First-principles data

Task: estimate the detailed balance with unit sticking on r²SCAN+rVV10//rev-vdW-DF2 result for CH2CHCHCCH2 adsorbed on Mo(111) (remark: the same calculation in rev-vdW-DF2 missed its lab check on binding energies).
Answer: log10 of the desorption rate constant in s⁻¹ at 200 °C -24.9, log10 of the desorption rate constant in s⁻¹ at 300 °C -17.2 and log10 of the desorption rate constant in s⁻¹ at 400 °C -11.9

Task: estimate the detailed balance with unit sticking on rev-vdW-DF2 result for SiH3Cl on the (111) surface of iridium (remark: this method missed its lab check on binding energies; some starts fell apart, so it may be short-lived).
Answer: log10 of the desorption rate constant in s⁻¹ at 200 °C 11.1, log10 of the desorption rate constant in s⁻¹ at 300 °C 11.7 and log10 of the desorption rate constant in s⁻¹ at 400 °C 12.1

Task: estimate the detailed balance with unit sticking on rev-vdW-DF2 result for atomic I adsorbed on Si-terminated C54-TiSi2(111) (remark: this method missed its lab check on binding energies).
Answer: log10 of the desorption rate constant in s⁻¹ at 200 °C -11.9, log10 of the desorption rate constant in s⁻¹ at 300 °C -7.5 and log10 of the desorption rate constant in s⁻¹ at 400 °C -4.3

Q: What does detailed balance with unit sticking on rev-vdW-DF2 give for NO on the (110) surface of tungsten (remark: this method missed its lab check on binding energies; some starts fell apart, so it may be short-lived)?
A: The log10 of the desorption rate constant in s⁻¹ at 200 °C is -22.8, the log10 of the desorption rate constant in s⁻¹ at 300 °C is -15.9 and the log10 of the desorption rate constant in s⁻¹ at 400 °C is -11.0.

Task: estimate the detailed balance with unit sticking on optB88-vdW//rev-vdW-DF2 result for adsorbed AlH3 on Al/Sc-terminated Al3Sc(111) (remark: the same calculation in rev-vdW-DF2 missed its lab check on binding energies; some starts fell apart, so it may be short-lived).
Answer: log10 of the desorption rate constant in s⁻¹ at 200 °C -3.2, log10 of the desorption rate constant in s⁻¹ at 300 °C 0.1 and log10 of the desorption rate constant in s⁻¹ at 400 °C 2.4

Q: What does detailed balance with unit sticking on r²SCAN+rVV10//rev-vdW-DF2 give for cyclo[CH(SiCl3)CHCHCHCH] adsorbate on the Si-terminated (110) surface of Mo3Si (remark: the same calculation in rev-vdW-DF2 missed its lab check on binding energies)?
A: The log10 of the desorption rate constant in s⁻¹ at 200 °C is 10.1, the log10 of the desorption rate constant in s⁻¹ at 300 °C is 11.5 and the log10 of the desorption rate constant in s⁻¹ at 400 °C is 12.5.

Task: estimate the detailed balance with unit sticking on rev-vdW-DF2 result for SiCl2I2 adsorbed on Ni/Si-terminated NiSi(111) (remark: this method missed its lab check on binding energies).
Answer: log10 of the desorption rate constant in s⁻¹ at 200 °C 10.7, log10 of the desorption rate constant in s⁻¹ at 300 °C 11.7 and log10 of the desorption rate constant in s⁻¹ at 400 °C 12.5

Q: What does detailed balance with unit sticking on r²SCAN+rVV10//rev-vdW-DF2 give for surface-bound RuCl2(CO)3 on aluminum-terminated RuAl(100) (remark: the same calculation in rev-vdW-DF2 missed its lab check on binding energies; some starts fell apart, so it may be short-lived)?
A: The log10 of the desorption rate constant in s⁻¹ at 200 °C is -30.1, the log10 of the desorption rate constant in s⁻¹ at 300 °C is -21.7 and the log10 of the desorption rate constant in s⁻¹ at 400 °C is -15.9.

Q: What does detailed balance with unit sticking on rev-vdW-DF2 give for CO/t-MoSi2(112) (Si-terminated) (remark: this method missed its lab check on binding energies)?
A: The log10 of the desorption rate constant in s⁻¹ at 200 °C is 8.5, the log10 of the desorption rate constant in s⁻¹ at 300 °C is 9.8 and the log10 of the desorption rate constant in s⁻¹ at 400 °C is 10.6.

Task: estimate the detailed balance with unit sticking on RPBE//rev-vdW-DF2 result for CH3 adsorbed on Ru(0001) (remark: the same calculation in rev-vdW-DF2 missed its lab check on binding energies).
Answer: log10 of the desorption rate constant in s⁻¹ at 200 °C -1.7, log10 of the desorption rate constant in s⁻¹ at 300 °C 1.5 and log10 of the desorption rate constant in s⁻¹ at 400 °C 3.7

Task: estimate the detailed balance with unit sticking on RPBE//rev-vdW-DF2 result for atomic Cl adsorbed on Si-terminated HfSi(210) (axes b < c < a) (remark: the same calculation in rev-vdW-DF2 missed its lab check on binding energies).
Answer: log10 of the desorption rate constant in s⁻¹ at 200 °C -24.5, log10 of the desorption rate constant in s⁻¹ at 300 °C -17.8 and log10 of the desorption rate constant in s⁻¹ at 400 °C -13.1

Task: estimate the detailed balance with unit sticking on optB88-vdW//rev-vdW-DF2 result for AlH2Cl adsorbed on Al-terminated γ-TiAl(110) (remark: the same calculation in rev-vdW-DF2 missed its lab check on binding energies; a bond is so stretched that an adsorbate may be little more than its pieces).
Answer: log10 of the desorption rate constant in s⁻¹ at 200 °C -3.9, log10 of the desorption rate constant in s⁻¹ at 300 °C -0.3 and log10 of the desorption rate constant in s⁻¹ at 400 °C 2.2

Task: estimate the detailed balance with unit sticking on optB88-vdW//rev-vdW-DF2 result for adsorbed PF3 on Al/Ir-terminated IrAl(110) (remark: the same calculation in rev-vdW-DF2 missed its lab check on binding energies).
Answer: log10 of the desorption rate constant in s⁻¹ at 200 °C -2.8, log10 of the desorption rate constant in s⁻¹ at 300 °C 0.6 and log10 of the desorption rate constant in s⁻¹ at 400 °C 2.9

Q: What does detailed balance with unit sticking on RPBE//rev-vdW-DF2 give for adsorbed CH3CCH on Al/Ni-terminated NiAl(110) (remark: the same calculation in rev-vdW-DF2 missed its lab check on binding energies)?
A: The log10 of the desorption rate constant in s⁻¹ at 200 °C is 5.8, the log10 of the desorption rate constant in s⁻¹ at 300 °C is 7.8 and the log10 of the desorption rate constant in s⁻¹ at 400 °C is 9.2.

Task: estimate the detailed balance with unit sticking on r²SCAN+rVV10//rev-vdW-DF2 result for SiH2(CH3)2 on the (111) surface of copper (remark: the same calculation in rev-vdW-DF2 missed its lab check on binding energies).
Answer: log10 of the desorption rate constant in s⁻¹ at 200 °C 7.1, log10 of the desorption rate constant in s⁻¹ at 300 °C 8.6 and log10 of the desorption rate constant in s⁻¹ at 400 °C 9.6

Task: estimate the detailed balance with unit sticking on r²SCAN+rVV10//rev-vdW-DF2 result for SiH3CH3 adsorbed on Sc/Si-terminated ScSi(010) (axes c < a < b) (remark: the same calculation in rev-vdW-DF2 missed its lab check on binding energies).
Answer: log10 of the desorption rate constant in s⁻¹ at 200 °C 3.6, log10 of the desorption rate constant in s⁻¹ at 300 °C 5.7 and log10 of the desorption rate constant in s⁻¹ at 400 °C 7.2

Task: estimate the detailed balance with unit sticking on r²SCAN+rVV10//rev-vdW-DF2 result for cyclo[C(CH2CH3)(SiI3)CHCHCHCH]/CsCl-type RuSi(110) (Ru/Si termination) (remark: the same calculation in rev-vdW-DF2 missed its lab check on binding energies).
Answer: log10 of the desorption rate constant in s⁻¹ at 200 °C 2.7, log10 of the desorption rate constant in s⁻¹ at 300 °C 5.4 and log10 of the desorption rate constant in s⁻¹ at 400 °C 7.2

Q: What does detailed balance with unit sticking on rev-vdW-DF2 give for Al(Me-amd)Cl2 adsorbed on Al/Co-terminated CoAl(110) (Me-amd: N,N'-dimethylacetamidinate) (remark: this method missed its lab check on binding energies)?
A: The log10 of the desorption rate constant in s⁻¹ at 200 °C is -0.5, the log10 of the desorption rate constant in s⁻¹ at 300 °C is 3.2 and the log10 of the desorption rate constant in s⁻¹ at 400 °C is 5.7.

Task: estimate the detailed balance with unit sticking on optB88-vdW//rev-vdW-DF2 result for PF3 adsorbed on Rh(111) (remark: the same calculation in rev-vdW-DF2 missed its lab check on binding energies).
Answer: log10 of the desorption rate constant in s⁻¹ at 200 °C -1.8, log10 of the desorption rate constant in s⁻¹ at 300 °C 1.4 and log10 of the desorption rate constant in s⁻¹ at 400 °C 3.6

Q: What does detailed balance with unit sticking on rev-vdW-DF2 give for surface-bound CoCl2 on silicon-terminated CoSi2(111) (remark: this method missed its lab check on binding energies)?
A: The log10 of the desorption rate constant in s⁻¹ at 200 °C is -19.6, the log10 of the desorption rate constant in s⁻¹ at 300 °C is -13.1 and the log10 of the desorption rate constant in s⁻¹ at 400 °C is -8.6.

Q: What does detailed balance with unit sticking on optB88-vdW//rev-vdW-DF2 give for CH3/t-WSi2(112) (Si-terminated) (remark: the same calculation in rev-vdW-DF2 missed its lab check on binding energies)?
A: The log10 of the desorption rate constant in s⁻¹ at 200 °C is -13.1, the log10 of the desorption rate constant in s⁻¹ at 300 °C is -8.0 and the log10 of the desorption rate constant in s⁻¹ at 400 °C is -4.5.

Task: estimate the detailed balance with unit sticking on r²SCAN+rVV10//rev-vdW-DF2 result for the adsorbate cyclo[CH(SiCl3)CHCHCHCH] on a CoSi(100) slab with Co and Si both in the terminating layer (remark: the same calculation in rev-vdW-DF2 missed its lab check on binding energies; the slab's lower magnetic state isn't used).
Answer: log10 of the desorption rate constant in s⁻¹ at 200 °C 0.4, log10 of the desorption rate constant in s⁻¹ at 300 °C 3.5 and log10 of the desorption rate constant in s⁻¹ at 400 °C 5.7

Task: estimate the detailed balance with unit sticking on rev-vdW-DF2 result for MoOBr3 adsorbed on the Mo/N-terminated (001) surface of β-Mo2N (remark: this method missed its lab check on binding energies).
Answer: log10 of the desorption rate constant in s⁻¹ at 200 °C -39.9, log10 of the desorption rate constant in s⁻¹ at 300 °C -29.5 and log10 of the desorption rate constant in s⁻¹ at 400 °C -22.3